First-principles data

At the r2SCAN level, tetragonal AgY2Zr2 (space group I4/mmm) shows a ΔHf of -0.1 eV atom⁻¹.
According to r2SCAN, orthorhombic Ga3In2P3Te3 (space group Pmm2) has a ΔHf of -0.4 eV atom⁻¹.